Calculated properties

Crystal & Space group & System & Functional & Remark & Result \\
\hline
CrWO4 & Cmmm & (111) surface, ending in 2 O over CrW, from the bulk band edges & r2SCAN+U & - & E_vac − E_VBM 5.5 eV \\
Sr2CuGaO3S & P4/nmm & (001) surface, ending in O over Sr & r2SCAN & - & displacement of surface oxygen atoms away from the middle of the slab 0.00 angstrom \\
Te3SeO8 & P-1, No. 2 & S-on-O substitution (S_O), 2i position, fractional coordinates 0.32, 0.36, 0.07 & r2SCAN+rVV10 with HSE06 band edges & further charges may be stable & E(4+/3+) - E_VBM 1.19 eV; E_CBM - E(4+/3+) 2.77 eV; E(3+/0) - E_VBM 1.24 eV; E_CBM - E(3+/0) 2.72 eV; E(0/2−) - E_VBM 2.61 eV; E_CBM - E(0/2−) 1.36 eV \\
CuPdOSe & P4/nmm, No. 129 & (100) slab, CuPdOSe termination above CuPdOSe & r2SCAN & - & displacement of surface copper atoms away from the middle of the slab -1.01 angstrom; displacement of surface palladium atoms away from the middle of the slab -0.28 angstrom; displacement of surface oxygen atoms away from the middle of the slab 0.54 angstrom; displacement of surface selenium atoms away from the middle of the slab 0.62 angstrom \\
CaSnF6 & R-3, No. 148 & antisite Sn on the Ca sublattice (Sn_Ca) & r2SCAN with HSE06 band edges & further charges may be stable & E(2+/0) - E_VBM 4.43 eV; E_CBM - E(2+/0) 3.72 eV \\
Cs2NaYCl6 & Fm-3m & (110) surface, ending in half a plane of Cl over Cs2NaYCl2 & r2SCAN+rVV10 & - & displacement of surface chlorine atoms away from the middle of the slab -0.12 angstrom \\
InP & - & complex of a Be-on-In substitution and antisite P on the In sublattice (Be_In–P_In) & r2SCAN & - & relative energy of the most stable configuration found at 5.91 Å separation (q = +1, closest pair set to zero) 0.02 eV \\
Ba2SmNbO6 & Fm-3m, No. 225 & (111) slab, half a plane of Sm termination above Ba & r2SCAN & 4f levels left out & energy of the lowest unoccupied surface state below the CBM 1.38 eV; mean in-plane tensile surface stress 1.0 N/m \\
Ca6Bi2AsP & P2_1/c, No. 14 & missing Ca atom (V_Ca), Wyckoff position 4e at (0.36, 0.2, 0.05) & DD-RSH-CAM & further charges may be stable & E(4+/3+) - E_VBM 0.04 eV; E_CBM - E(4+/3+) 1.45 eV; E(3+/2+) - E_VBM 0.11 eV; E_CBM - E(3+/2+) 1.38 eV; E(2+/2−) - E_VBM 0.60 eV; E_CBM - E(2+/2−) 0.89 eV \\
BN0.969P0.031 & F-43m & random alloy & HSE06 & - & computed band gap with SOC 5.24 eV; computed band-gap bowing 14.83 eV \\
Mg4ZrAg & P4/mmm & (101) surface, ending in Mg over Mg and ZrAg & r2SCAN & - & displacement of surface magnesium atoms away from the middle of the slab -0.09 angstrom \\
double perovskite Ba2InTaO6 & - & K-on-Ba substitution (K_Ba) & r2SCAN with HSE06 band edges & - & ZPL (e⁻ capture at q = 0) 5.25 eV; relaxation energy E_rel (electron capture, initial charge 0) 1.03 eV; average phonon energy for electron capture in charge state 0 48 meV; lower bound on the HR factor for electron capture at charge 0 21.6; classical barrier height E_b for radiationless electron capture at defect charge 0 4.33 eV; free-to-bound emission peak (radiative electron capture, initial q = 0) 4.22 eV \\